HgBeTe2 (space group I-42d) was studied in r²SCAN+rVV10, where its basal-plane hole effective mass equals 0.51 m_0 and its mh* (∥ c) equals 0.49 m_0. In3SbSe6 (space group P21/m) was studied in r²SCAN+rVV10, where its b-axis hole effective mass equals 0.49 m_0, its effective hole mass along a direction tilted 8° from the normal to the b–c plane equals 0.81 m_0 and its mh* (8° from c) equals 1.7 m_0. Within r²SCAN+rVV10, Rb2KPaS4 (space group P2/m) is found to have a b-axis hole effective mass of 1.1 m_0, a mh* (7° from c) of 1.4 m_0 and an effective hole mass along a direction tilted 7° from the normal to the b–c plane of 1.9 m_0. ordered SrSe0.25S0.75 (space group P4/mmm) was studied in r²SCAN+rVV10, where its basal-plane hole effective mass equals 0.64 m_0 and its mh* (∥ c) equals 2.5 m_0.